Simulation summary

r²SCAN predicts that SrTi2O5 (001) (space group No. 62) has a surface energy of 0.92 J/m².
r²SCAN gives Ca2Si2AsP3 (30-1) (space group No. 5) a surface energy of 0.73 J/m².
r²SCAN predicts that CuInSnS4 (211) (space group No. 74) has a surface energy of 0.50 J/m².
r2SCAN+rVV10 predicts that Cu3SbTe4 (111) (space group No. 121) has a surface energy of 0.44 J/m².
r²SCAN predicts that Sr2SiS4 (10-1) (space group No. 11) has a surface energy of 0.32 J/m².
r²SCAN gives YSbSe3 (001) (space group No. 11) a surface energy of 0.04 J/m².
r²SCAN gives PtAg7 (111) (space group No. 225) a surface energy of 1.02 J/m².
r²SCAN gives Fe5GeB2 (112) (space group No. 140) a surface energy of 2.07 J/m².
r²SCAN gives FeCo2 (103) (space group No. 123) a surface energy of 2.56 J/m².
r²SCAN predicts that η-Mn3N2 (114) has a surface energy of 1.66 J/m².
r2SCAN+U gives Li2MnGeO4 (010) (space group No. 31) a surface energy of 0.53 J/m².
r²SCAN gives Na7Tl (110) (space group No. 225) (remark: perhaps lowered by a distortion) a surface energy of 0.24 J/m².
r2SCAN+rVV10 predicts that HoRh3Ge7 (11-23) (space group No. 167) has a surface energy of 1.37 J/m².
r²SCAN predicts that MgAg3Al (31-2) (space group No. 14) has a surface energy of 0.99 J/m².
r2SCAN+rVV10 gives SrPtSi (211) (space group No. 198) a surface energy of 1.35 J/m².
r2SCAN+rVV10 predicts that Sr3(BO3)As (10-13) (space group No. 194) (remark: may be polar) has a surface energy of 1.04 J/m².